{"formula": "Pd2CuZn6", "sg": "P-62m", "xc": "r²SCAN", "ρ [g/cm³]": 8.916, "average nearest-neighbor distance [angstrom]": 2.584, "unit cell dimension a [angstrom]": 7.284, "unit-cell edge length c [angstrom]": 2.710, "mean Cu-site bond distance (CN = 11) [angstrom]": 2.599}
{"formula": "Hg7Se5Te2", "sg": "R-3m", "xc": "r²SCAN", "ρ [g/cm³]": 9.772, "average nearest-neighbor distance [angstrom]": 2.885, "unit cell dimension a [angstrom]": 4.123, "unit-cell edge length c [angstrom]": 71.13, "mean Hg-site bond distance (CN = 6) [angstrom]": 2.923}
{"formula": "Be3HgS3Se", "sg": "R3m", "xc": "r²SCAN", "ρ [g/cm³]": 4.774, "average nearest-neighbor distance [angstrom]": 2.174, "unit cell dimension a [angstrom]": 3.611, "unit-cell edge length c [angstrom]": 37.21, "mean Hg-site bond distance (CN = 4) [angstrom]": 2.571}
{"formula": "CrNi4", "sg": "I4/m", "xc": "r²SCAN", "ρ [g/cm³]": 9.082, "average nearest-neighbor distance [angstrom]": 2.438, "unit cell dimension a [angstrom]": 5.521, "unit-cell edge length c [angstrom]": 3.441, "mean Cr-site bond distance (CN = 12) [angstrom]": 2.452}